Simulation summary

Compound & Symmetry & Method & Result \\
\hline
HfNiZn2 & No. 63 & DFT (r2SCAN) & imaginary part of the dielectric constant due to interband transitions at 0.5 eV 76; imaginary part of the dielectric constant due to interband transitions at 0.75 eV 48; imaginary part of the dielectric constant due to interband transitions at 1 eV 31; imaginary part of the dielectric constant due to interband transitions at 1.25 eV 24; imaginary part of the dielectric constant due to interband transitions at 1.5 eV 22; imaginary part of the dielectric constant due to interband transitions at 2 eV 20 \\
K2NaRhH6 & No. 164 & DFT (r2SCAN) & H quadrupolar coupling magnitude 0.067 MHz; frequency of the uppermost H NQR line 0.053 MHz \\
FeOF & P21 & r²SCAN+U & effective mass of electrons 9.70 mₑ \\
Pd6SnTe2 & No. 107 & DFT (r2SCAN) & occupation n_5s per Te atom 1.8; normalized first moment of the occupied Te 5s projected density of states about EF -12.17 eV; occupation n_5p per Te atom 4.1; normalized first moment of the occupied Te 5p projected density of states about EF -4.05 eV \\
Ni5AlSi2 & No. 55 & DFT (r2SCAN) & g(EF) 0.48 per eV per atom \\
KCuHfSeS2 & No. 63 & hybrid DFT (HSE06) & theoretical smallest direct gap 1.34 eV; theoretical electronic band gap Eg with SOC included 1.30 eV; theoretical Eg^dir (with SOC) 1.32 eV \\
Co2GeO4 & Fd-3m & r²SCAN+U shifted to the HSE06 gap & absorption threshold for vertical transitions at α = 10 μm⁻¹ 4.59 eV; optical absorption coefficient for vertical transitions at a wavelength of 589 nm 0.00 per μm; photovoltaic efficiency limit of a 0.5 μm film from direct optical transitions 0.1 % \\
CaFeP2O7 & No. 2 & r²SCAN+U & theoretical smallest direct gap 3.62 eV \\
Na4VO4(OH) & No. 62 & DFT (r2SCAN) & compression modulus 51 GPa \\
Ag6Zn5Ga & No. 65 & DFT (r2SCAN) & reflectance at a wavelength of 450 nm 66 %; reflectance at a wavelength of 550 nm 66 %; reflectance at a wavelength of 633 nm 68 %; reflectance at a wavelength of 650 nm 69 % \\
Y2IrTe & No. 160 & r²SCAN+rVV10 & occupation n_4d per Y atom 1.9; normalized first moment of the occupied Y 4d projected density of states about EF -2.69 eV; occupation n_5d per Ir atom 8.3; normalized first moment of the occupied Ir 5d projected density of states about EF -2.27 eV; occupation n_5s per Te atom 1.7; normalized first moment of the occupied Te 5s projected density of states about EF -11.59 eV \\
Ca2PdGa2 & No. 12 & DFT (r2SCAN) & second-order elastic constant C44 29.6 GPa; second-order elastic constant C55 19.2 GPa; second-order elastic constant C66 26.9 GPa; second-order elastic constant C15 -2.1 GPa; second-order elastic constant C25 5.1 GPa; second-order elastic constant C35 -3.6 GPa \\